PET-OMAD-S (machine-learned potential) gives AlIn2As3 in C2 a ΔE_f of -0.27 eV atom⁻¹.

LDA gives ordered Mg0.5Zn0.5Se in Pmn21 a conduction-band effective mass of 0.13 m0.

rev-vdW-DF2 gives a neutral Nb vacancy (site 1 of 2) in TaNb2WSe8 in Pmm2 (48-atom cell) a DOS within ~0.4 eV of E_F of 0.507 states/eV per atom.

PET-OMat-S (machine-learned potential) gives CsRbLiDyBr6 in Pmmm a highest Γ-point phonon frequency of the simulation cell of 189.7 cm^-1.

PBEsol+DMFT gives Ni2Fe(10-10) in P-62m (thickness t = 5.9 Å) a computed band gap of 0.00 eV.

r²SCAN predicts that the (110) surface of Zr3Fe in P4/mmm (6.8 Å film) (remark: doubtful: it includes the strain energy of another functional's geometry) has an E_surf of 1.63 J/m2.

HSE06 gives the (100) surface of Ti4Nb4Zn in I4/mmm (14.0 Å film) (remark: doubtful: it includes the strain energy of another functional's geometry) an E_surf of 2.15 J/m2.

PBEsol predicts that RuCrMo2N4(10-10) in P-3m1 (thickness t = 7.3 Å) (remark: doubtful) has a mean distance to the closest neighbouring atom of 2.030 Å, a film thickness measured between the outermost atomic centers of 5.898 Å and a minimum atomic pair distance r_min of 1.938 Å.